the gas-phase ion-pair formation e⁻ + Mo(NtBu)2Br2 → Mo(NtBu)2Br⁺ + Br⁻ + e⁻ was studied in B2GP-PLYP-D3(BJ)//ωB97X-D3(BJ) (remark: not checked against measurements), where its thermochemical threshold at 0 K equals 7.58 eV. the dissociative (e,2e) reaction of gas-phase TiCl₂I leading to neutral TiCl₂ and the I⁺ ion was studied in r2SCAN-D4//ωB97X-D3(BJ) (remark: not checked against measurements; includes a large, rough spin-orbit shift), where its thermochemical threshold at 0 K equals 13.61 eV. Within B2GP-PLYP-D3(BJ)//ωB97X-D3(BJ), the gas-phase dissociative ionization e⁻ + GaF3(thf) → GaF2(thf) + F⁺ + 2 e⁻ (thf: tetrahydrofuran) (remark: not checked against measurements) is found to have a thermochemical threshold at 0 K of 23.00 eV. Within B2GP-PLYP-D3(BJ)//ωB97X-D3(BJ), the gas-phase dissociative ionization e⁻ + MoCp2F2 → MoCpF2⁺ + Cp + 2 e⁻ (remark: not checked against measurements; a ground state's spin is unsure) is found to have a thermochemical threshold at 0 K of 9.94 eV. the dissociative (e,2e) reaction of gas-phase MoOClI leading to neutral MoOCl and the I⁺ ion was studied in ωB97M-V//ωB97X-D3(BJ) (remark: not checked against measurements; includes a large, rough spin-orbit shift), where its thermochemical threshold at 0 K equals 13.31 eV. the gas-phase dissociative ionization e⁻ + FeCl2(CO)3 → FeCl2(CO)2 + CO⁺ + 2 e⁻ was studied in r2SCAN-D4//ωB97X-D3(BJ) (remark: not checked against measurements; a ground state's spin is unsure), where its thermochemical threshold at 0 K equals 13.96 eV. the gas-phase dissociative electron attachment e⁻ + ZrCl(OMe)2 → ZrCl(OMe)⁻ + OCH3 was studied in PBE0-D3(BJ)//ωB97X-D3(BJ) (remark: not checked against measurements), where its thermochemical threshold at 0 K equals 4.14 eV. the gas-phase dissociative ionization e⁻ + i-C3F7CN → CF3CF(CF2)CN⁺ + F + 2 e⁻ (parent molecule: heptafluoroisobutyronitrile) was studied in B2GP-PLYP-D3(BJ)//ωB97X-D3(BJ) (remark: this method's mean absolute error is over its lab check's limit), where its thermochemical threshold at 0 K equals 14.42 eV. Within B2GP-PLYP-D3(BJ)//ωB97X-D3(BJ), Cl atom elimination from ClNO upon gas-phase electron capture to leave the NO⁻ anion (remark: not checked against measurements) is found to have a thermochemical threshold at 0 K of 1.41 eV. H⁻ formation from gaseous GeHCl by electron-induced ion-pair dissociation, leaving GeCl⁺ was studied in CCSD(T)//ωB97X-D3(BJ) (remark: not checked against measurements), where its thermochemical threshold at 0 K equals 9.45 eV. Within B2GP-PLYP-D3(BJ)//ωB97X-D3(BJ), Cl atom elimination from AlCl₂(OCH₂CF₃) upon gas-phase electron capture to leave the AlCl(OCH₂CF₃)⁻ anion (remark: not checked against measurements) is found to have a thermochemical threshold at 0 K of 2.77 eV. Within B2GP-PLYP-D3(BJ)//ωB97X-D3(BJ), the gas-phase dissociative electron attachment e⁻ + allyl → CH2CHCH⁻ + H (parent molecule: allyl radical) (remark: not checked against measurements) is found to have a thermochemical threshold at 0 K of 3.83 eV. the gas-phase dissociative ionization e⁻ + Hf(iPr)Cl3 → Hf(iPr)Cl2⁺ (rearranged) + Cl + 2 e⁻ was studied in PBE0-D3(BJ)//ωB97X-D3(BJ) (remark: not checked against measurements), where its thermochemical threshold at 0 K equals 11.95 eV. Within PBE0-D3(BJ)//ωB97X-D3(BJ), the gas-phase dissociative electron attachment e⁻ + Si(OMe)3(OiPr) → Si(OMe)2(OiPr)⁻ + OCH3 (remark: not checked against measurements) is found to have a thermochemical threshold at 0 K of 3.69 eV. the gas-phase dissociative electron attachment e⁻ + Cu(CO)2 → Cu(CO)⁻ (as loosely held pieces) + CO was studied in r2SCAN-D4//ωB97X-D3(BJ) (remark: not checked against measurements; a ground state's spin is unsure), where its thermochemical threshold at 0 K equals 1.16 eV. the gas-phase ion-pair dissociation e⁻ + PO₂H → PO₂⁻ + H⁺ + e⁻ was studied in r2SCAN-D4//ωB97X-D3(BJ) (remark: not checked against measurements), where its thermochemical threshold at 0 K equals 13.76 eV. Within ωB97M-V//ωB97X-D3(BJ), the dissociative (e,2e) reaction of gas-phase SiCl₃I leading to neutral SiCl₃ and the I⁺ ion (remark: not checked against measurements) is found to have a thermochemical threshold at 0 K of 13.40 eV. Within CCSD(T)//ωB97X-D3(BJ), the gas-phase dissociative electron attachment e⁻ + GaFI → GaI + F⁻ (remark: not checked against measurements) is found to have a thermochemical threshold at 0 K of -0.07 eV. Within B2GP-PLYP-D3(BJ)//ωB97X-D3(BJ), the gas-phase dissociative ionization e⁻ + SH → S⁺ + H + 2 e⁻ (remark: not checked against measurements) is found to have a thermochemical threshold at 0 K of 13.79 eV. Within ωB97M-V//ωB97X-D3(BJ), dissociative electron attachment to gas-phase AgCl producing Ag⁻ and Cl (remark: not checked against measurements; unsure, as CCSD(T) disagrees) is found to have a thermochemical threshold at 0 K of 2.24 eV. Within r2SCAN-D4//ωB97X-D3(BJ), the gas-phase dissociative ionization e⁻ + MeNH2 → NHMe⁺ (rearranged) + H + 2 e⁻ (parent molecule: methylamine) is found to have a thermochemical threshold at 0 K of 10.16 eV. Within CCSD(T)//ωB97X-D3(BJ), the gas-phase dissociative electron attachment e⁻ + RuBr2(CO) → RuBr(CO) + Br⁻ (remark: not checked against measurements; a ground state's spin is unsure) is found to have a thermochemical threshold at 0 K of -0.41 eV. Within r2SCAN-D4//ωB97X-D3(BJ), the gas-phase DEA pathway of RuO(OH)₂ with RuO(OH)⁻ as the ionic fragment and OH as the neutral fragment (remark: not checked against measurements; a ground state's spin is unsure) is found to have a thermochemical threshold at 0 K of 2.23 eV. the gas-phase ion-pair formation e⁻ + InMe3(PMe3) → InMe3⁻ + PMe3⁺ + e⁻ was studied in PBE0-D3(BJ)//ωB97X-D3(BJ) (remark: not checked against measurements), where its thermochemical threshold at 0 K equals 8.11 eV. the gas-phase dissociative ionization e⁻ + CF3CN → CF3C⁺ (rearranged) + N + 2 e⁻ (parent molecule: trifluoroacetonitrile) was studied in CCSD(T)//ωB97X-D3(BJ), where its thermochemical threshold at 0 K equals 17.66 eV. I⁻ formation from gaseous POI₂ by electron-induced ion-pair dissociation, leaving POI⁺ was studied in PBE0-D3(BJ)//ωB97X-D3(BJ) (remark: not checked against measurements), where its thermochemical threshold at 0 K equals 7.61 eV. Within r2SCAN-D4//ωB97X-D3(BJ), the gas-phase dissociative ionization e⁻ + In(MeCp) → In + MeCp⁺ + 2 e⁻ (remark: not checked against measurements; a ground state's spin is unsure) is found to have a thermochemical threshold at 0 K of 10.82 eV. Within B2GP-PLYP-D3(BJ)//ωB97X-D3(BJ), the gas-phase dissociative electron attachment e⁻ + nBuSH → nBu⁻ + SH (parent molecule: 1-butanethiol) (remark: not checked against measurements) is found to have a thermochemical threshold at 0 K of 3.16 eV. Within r2SCAN-D4//ωB97X-D3(BJ), the gas-phase dissociative ionization e⁻ + BCl3(SMe2) → BCl3⁺ + Me2S + 2 e⁻ (remark: not checked against measurements) is found to have a thermochemical threshold at 0 K of 11.81 eV. Within PBE0-D3(BJ)//ωB97X-D3(BJ), the gas-phase ion-pair formation e⁻ + Co(allyl)(CO)3 → Co(allyl)(CO)2⁻ + CO⁺ + e⁻ (remark: not checked against measurements; the double hybrid and the other functionals disagree) is found to have a thermochemical threshold at 0 K of 14.12 eV. the gas-phase dissociative electron attachment e⁻ + GeMe(NH2)2 → GeMe(NH2)⁻ + NH2 was studied in CCSD(T)//ωB97X-D3(BJ) (remark: not checked against measurements), where its thermochemical threshold at 0 K equals 1.90 eV. Within CCSD(T)//ωB97X-D3(BJ), the dissociative (e,2e) reaction of gas-phase Zr(O)H leading to neutral ZrH and the O⁺ ion (remark: not checked against measurements; some of this molecule's thresholds have a large triples correction; a ground state's spin is unsure) is found to have a thermochemical threshold at 0 K of 21.67 eV.